DFT results

PW6B95-D3(BJ)//ωB97X-D3(BJ) predicts that the gas-phase oxidative addition Ru(CH3)Cp(CO) + HCl → RuH(CH3)CpCl(CO) (remark: the same calculation in ωB97M-V missed its lab check on transition metals' reaction enthalpies; a species has a lower, rearranged form) has a ΔrH(298 K) of -89.6 kJ/mol.
r²SCAN on HSE06 geometries predicts that interstitial Y in diamond cubic silicon [Fd-3m] (charge +2, spin 1/2, about C3v symmetry, nucleus: Si with 4 Si at 2.35 to 2.36 Å, 6.11 Å from the atom with the most spin, mean of 6 alike) (remark: the isotropic part lacks core polarization) has an isotropic part of the ²⁹Si hyperfine tensor of -9.34 MHz and a ²⁹Si dipolar hyperfine coupling T (A∥ = a_iso + 2T) of -0.50 MHz.
r²SCAN+rVV10 with PBEsol's Born charges and ε∞ predicts that rutile TiO2 with 2 Gd for Ti and 1 O vacancy in 8 formula units (lowest arrangement found, stress-free, space group C2, the ideal rutile cell's axes a ≤ b, single domain at 0 K and fixed strain) (remark: this method missed its lab check; undoped rutile TiO2 comes out much too soft) has an isotropic average of the static dielectric tensor of 37.5, a static k-value in the a direction of 30.1, a static dielectric tensor component εbb of 30.1 and a static dielectric constant along c of 52.4.
DFT (LDA) gives a 5-layer stack of BN in Ab Ba Ac Cb Bc stacking (stacking order: bottom → top, anions: uppercase) (remark: not checked against measurements) a VB edge position relative to E_vac on the upper side of -5.836 eV and an E_CBM − E_vac (top side) of -1.967 eV.
r²SCAN + transition-state theory predicts that an O vacancy holding two H in amorphous InGaZnO4 of low density (4.75 g/cm³) (mean over sites) (remark: a learned potential made the glass; not checked against measurements) has a base-10 logarithm of the transition-state-theory rate (per second) of the lowest-barrier H hop between metal neighbors, q = 0, 100 °C of 4.5, a base-10 logarithm of the transition-state-theory rate (per second) of the lowest-barrier H hop between metal neighbors, q = 0, 250 °C of 6.9 and a base-10 logarithm of the transition-state-theory rate (per second) of the lowest-barrier H hop between metal neighbors, q = 0, 400 °C of 8.3.
r²SCAN+rVV10 predicts that a 4-atom Au cluster on Ru(0001), with a full layer of H in fcc hollows (most stable cluster geometry obtained, surface reaction not included) (remark: this method missed its lab check; rests on an intact structure that is metastable against reacting with the surface) has a cluster binding energy per atom vs. separated adatoms on the surface (positive = bound) of 0.67 eV, an energy to remove one atom from the cluster as an isolated adatom of 1.04 eV and a binding energy relative to separate adsorbed clusters of 2 and 2 atoms (positive if bound) of 2.39 eV.
PBE0-D3(BJ)/SMD//B3LYP-D4 with no outer waters predicts that the aqueous conversion of [Ta(H3SiO4)(OH)4(H2O)] (distorted octahedral, singlet, ligand bound by 1 O, protonated at O ×3) to [Ta(H3SiO4)(OH)4] (trigonal bipyramidal, singlet, ligand bound by 1 O, protonated at O ×3) (balanced by liquid water; ligand, in any protonation state: silicate) (remark: not checked against measurements) has a ΔG⦵ at 25 °C of 14.7 kJ/mol.
rev-vdW-DF2 gives *Hf(NH2)Cl → *Hf(NH2) + *Cl on the Hf/N-terminated HfN(100) facet (remark: this method missed its lab check; the program warned about an electronic state) a transition-state energy relative to the adsorbed reactant of 1.14 eV.
one-shot HSE06 on r²SCAN+rVV10 orbitals and geometries predicts that an unsupported 8-cation-layer ZrO2 (101) slab cleaved from the tetragonal P42/nmc phase (indexing cell 3.6 Å × 3.6 Å × 5.2 Å, H2O uptake of 4 per 45 Å² per side) (remark: not checked against measurements; sensitive to the arrangement of H) has an ionisation potential shift relative to the clean slab (measured from the bulk valence band maximum, averaged over the two faces) of -1.67 eV.
HSE06 on r²SCAN+rVV10 geometries predicts that tetragonal (P42/nmc) HfO2 with Al on 3.12% of the cation sites and Ta on 3.12% of the cation sites (stress-free, one quasi-random Hf30AlTaO64 cell) (remark: not checked against measurements; the tetragonal cell is distorted, and is tetragonal only on average) has an energy of the highest filled state with respect to the polar Pca2_1 phase's, with the anions as the alignment reference of -0.16 eV and a conduction band minimum relative to that of the polar Pca21 phase (aligned at the anions) of 0.20 eV.
RPBE//rev-vdW-DF2 gives the elementary step CH2CCH* + O* → CH2CC* + OH* on Ir(211) a transition-state energy relative to the separately adsorbed reactants of 1.84 eV.
ωB97M-V without VV10//ωB97X-D3(BJ) gives gaseous ZrCl4(SMe2) (name: tetrachloro(dimethyl sulfide)zirconium) an electric dipole moment of 5.43 D.
PBEsol ΔSCF on r²SCAN+rVV10 geometries gives an N atom (in C8H25N4Sn; bonded to 2 C and Sn; one of 2 alike) of reacted Sn(NMe2)4 (turned into C8H25N4Sn (with H from the slab, on O)) on amorphous SiO2 surface with OH at an areal density of 4.1 nm⁻² (coverage 0.69 × 10¹⁴ cm⁻²) (remark: its lab check passed, but had no case like this; one small patch, and a learned potential made the glass; the surface is metastable, as it has a lower form; other products may be lower) a N 1s BE (vs. E_vac of the adsorbate-free surface, one-point calibration to experiment) of 403.36 eV.
RPBE on rescaled rev-vdW-DF2 geometries gives O in place of one Si atom 0.6 Å below the Ni-terminated δ-Ni2Si(100) surface (axes b < a < c) (remark: the same calculation in rev-vdW-DF2 missed its lab check on pure metals; the clean slab may be magnetic) a ΔE for host + H2O(g) → host with O replacing one Si + H2(g) + Si(s) of 2.52 eV.
DFT (r2SCAN) predicts that Hf0.5Zr0.5O2 (polar orthorhombic Pca2₁) doped with Be on 3.12% of the cation sublattice and charge-balanced by vacancies on 1.56% of O sites ((111) film, +2% biaxial strain, Zr16Hf15BeO63 SQS cell, single domain, axis 1 = long axis, axis 3 ∥ P (fluorite reference)) (remark: not checked against measurements) has an out-of-plane d33,f of a substrate-clamped film of 2.63 pm/V.
rev-vdW-DF2 gives CHC-covered Al-terminated θ-CuAl2(001) (slab area 1.46 × 10⁻¹⁴ cm² per cell) a work function at an adsorbate density of 0.7 nm⁻² of 4.09 eV and a mean net charge per adsorbate from Bader analysis, coverage 0.7 per nm² of -2.63 e.
DFT (r2SCAN) predicts that C on the Si site at the (101) twin boundary in MnP-type NiSi (solute coverage 0.99 atoms/nm²) (remark: not checked against measurements; a lower structure may exist) has a segregation energy at the most favorable site relative to the corresponding bulk NiSi site, negative if segregating of -0.46 eV.
ωB97X-D3(BJ) gives gaseous ZrCpF3⁺ (doublet, cation of: (cyclopentadienyl)trifluorozirconium) a zero-point vibrational energy of 2.399 eV.
DFT (r2SCAN) predicts that wurtzite-structure AlN with 8.33% of its cation sites occupied by In ((0001) layer biaxially strained by -3%, one Al44In4N48 quasirandom cell, no configurational averaging) (remark: not checked against measurements) has a c-axis longitudinal acoustic velocity with piezoelectric stiffening of 10.91 km/s.
r²SCAN+rVV10 gives initially bare Pt(111), after adsorbing 11.2 I per nm² (0.80 nm² cell) (remark: a rebuilt layer, which a real surface needn't reach; r2SCAN+rVV10's magnetism here may be an artefact; this method missed its lab check on level shifts) an electron work function of 6.18 eV and a work-function difference, modified minus unmodified surface of 0.39 eV.
r²SCAN+rVV10 gives a shorted capacitor of wurtzite Al0.67Sc0.33N (0001) between Pt(111) electrodes (6 cation planes thick, ordered alloy with zigzag chains of the rarer cation, fcc Pt strained to fit the film, abrupt single-domain model) (remark: this method missed its lab check; the film is so thin that its interfaces distort its middle; includes any change in the interface's bonding) an n-type Schottky barrier for P away from the electrode relative to P toward it of -0.21 eV, a switching-induced shift of the electron injection barrier, extrapolated to a thick film (P away from minus toward the electrode) of -0.20 eV and an effective screening length of the electrodes of -0.008 angstrom.
PBEsol ΔSCF on r²SCAN+rVV10 geometries predicts that a C atom (in CH3Si; bonded to 3 H and Si) of reacted SiMeCl3 (split into CH3Si (on Al and Ru) and 3 × Cl (on Al and Ru)) on clean (110)-oriented RuAl surface (coverage 1.00 × 10¹⁴ cm⁻²) (remark: its lab check passed, but had no case like this; other products may be lower) has a BE(C 1s) relative to the Fermi edge with single-line experimental calibration of 284.36 eV.
r²SCAN+rVV10 predicts that one He atom in OSG network (SiCOH) of composition Si27C18O45H54 with 1.5 silicon atoms per CH3 group (at one supercell's bottleneck, with a closest He–H contact of 2.03 Å and its centre 1.88 Å from the nearest atom of the empty host) (remark: the glass is a bond-switching model) has a jump distance of 5.1 angstrom, a maximum net displacement of a glass atom in the jump over the barrier of 0.1 angstrom, a saddle-point energy of that single hop relative to its higher-energy endpoint (lower-precision settings) of 0.17 eV and a single-hop migration barrier from the deeper site (coarser settings) of 0.20 eV.
HSE06 + Boltzmann transport with a constant mean free path gives ZrNi4Zn [F-43m] (r2SCAN structure) (remark: the same calculation in r2SCAN missed its lab check) an initial slope dρ_H/dB of the ordinary Hall resistivity at 295 K (negative if electron-like) of 2.10 ×10⁻¹⁰ m³/C.
B2GP-PLYP-D3(BJ)//ωB97X-D3(BJ) predicts that gaseous OsH (name: osmium monohydride) (remark: not checked against measurements; spin-contaminated) has a vertical first electron affinity of 0.75 eV.
scalar-relativistic MP2 gives a free pair of neutral sulfur and hafnium atoms (head-on impact, CM-frame energies, lowest electronic state obtained) (remark: not checked against measurements) a distance of closest approach r0 at E = 1000 eV of 0.575 angstrom.
RPBE//rev-vdW-DF2 predicts that a Rh2Si(111) slab [Pnma] (outer planes as cut: Si/Si/Rh/Rh at depths of 0.0/0.2/0.8/1.0 Å, axes: 5.5 × 3.9 × 7.4 Å) (remark: not checked against measurements) has an electron work function of 4.73 eV.
harmonic transition-state theory on optB88-vdW//rev-vdW-DF2 gives MoO2(C2H4)I(ads) → MoO2I(ads) + C2H4(ads) on Mo(110) (remark: the same calculation in rev-vdW-DF2 missed its lab check on barriers; a bond is so stretched that an adsorbate may be little more than its pieces) a log10 of the reverse reaction rate per site in s⁻¹ at unit coverages and 300 °C of 3.3.
RPBE//rev-vdW-DF2 predicts that Ni(EtCp)2 adsorbed on Al/Ni-terminated NiAl(110) precovered with 12.2 Al per nm² (slab area 1.64 × 10⁻¹⁴ cm² per cell) (remark: the same calculation in rev-vdW-DF2 missed its lab check on clean surfaces) has a ΔE_ads (negative for stable adsorption) of -0.10 eV.
ωB97M-V//ωB97X-D3(BJ) predicts that the gas-phase dissociation HCO⁺ → CH + O⁺ (remark: not checked against measurements; unsure, as CCSD(T) disagrees) has a fragmentation energy at 0 K of 13.88 eV.
B2GP-PLYP-D3(BJ)//ωB97X-D3(BJ) gives gaseous AlHEt (name: ethylhydridoaluminium) an adiabatic ionization energy of 6.47 eV.
DFT (r2SCAN) gives copper interstitial in amorphous Ta39Al14N47 (inserted into the largest voids, then relaxed, average over sites) (remark: a learned potential made the glass) a Bader charge of Cu at the saddle point of the lowest-barrier hop of -0.04 e, a Bader volume of Cu at the saddle point of the lowest-barrier hop of 13.0 Å^3, a μ(Cu) at the saddle point, lowest-barrier hop of 0.0 Bohr magnetons and a closest-atom distance from Cu at the transition state of the lowest-barrier diffusion hop of 2.05 angstrom.